Simulation summary

[r2SCAN+rVV10] ZrTeSe (P3m1) (remark: without scattering by electrons): lattice contribution to the thermal conductivity at 300 K (directional average, single isotope per element, r2SCAN + BTE) = 7.07 W m⁻¹ K⁻¹